Calculated properties

At the an optimally tuned hybrid (PBE-based) level, Re2Mo2ZnS8 (No. 44) shows a tuned short-range exact-exchange mixing parameter of 7.6 % and a quadratic spread of the Wannier function used to tune the functional of 3.08 Å².
According to an optimally tuned hybrid (PBE-based), CaAl2Si2-type Cd2BaAs2 has a tuned short-range exact-exchange mixing parameter of 23.5 % and a quadratic spread of the Wannier function used to tune the functional of 4.23 Å².
According to an optimally tuned hybrid (PBE-based), chalcopyrite copper gallium telluride has a tuned short-range exact-exchange mixing parameter of 27.7 % and a quadratic spread of the Wannier function used to tune the functional of 7.45 Å².
At the an optimally tuned hybrid (PBE-based) level, In2ZnCu2S5 (No. 8) shows a tuned short-range exact-exchange mixing parameter of 26.5 % and a quadratic spread of the Wannier function used to tune the functional of 0.63 Å².
According to an optimally tuned hybrid (PBE-based), PbAg2GeS4 (No. 40) has a tuned short-range exact-exchange mixing parameter of 23.0 % and a quadratic spread of the Wannier function used to tune the functional of 2.88 Å².
According to an optimally tuned hybrid (PBE-based), Be2Rb2Si2O7 (No. 34) has a tuned short-range exact-exchange mixing parameter of 37.0 % and a quadratic spread of the Wannier function used to tune the functional of 1.62 Å².
According to an optimally tuned hybrid (PBE-based), SbAsS3 (P21/c) has a tuned short-range exact-exchange mixing parameter of 22.6 % and a quadratic spread of the Wannier function used to tune the functional of 2.45 Å².
According to an optimally tuned hybrid (PBE-based), bismutocolumbite (bismuth niobate) has a tuned short-range exact-exchange mixing parameter of 21.6 % and a quadratic spread of the Wannier function used to tune the functional of 1.17 Å².
According to an optimally tuned hybrid (PBE-based), YTa3O9 (P21/m) has a tuned short-range exact-exchange mixing parameter of 22.9 % and a quadratic spread of the Wannier function used to tune the functional of 1.17 Å².
At the an optimally tuned hybrid (PBE-based) level, orthorhombic LaYO3 (Pnma) shows a tuned short-range exact-exchange mixing parameter of 24.7 % and a quadratic spread of the Wannier function used to tune the functional of 1.29 Å².
At the an optimally tuned hybrid (PBE-based) level, SrGe7N10 (No. 7) shows a tuned short-range exact-exchange mixing parameter of 22.4 % and a quadratic spread of the Wannier function used to tune the functional of 1.52 Å².
According to an optimally tuned hybrid (PBE-based), ZnSnSbP (Cc) has a tuned short-range exact-exchange mixing parameter of 23.9 % and a quadratic spread of the Wannier function used to tune the functional of 4.89 Å².
At the an optimally tuned hybrid (PBE-based) level, Ga4Sr3O9 (No. 2) shows a tuned short-range exact-exchange mixing parameter of 29.1 % and a quadratic spread of the Wannier function used to tune the functional of 1.14 Å².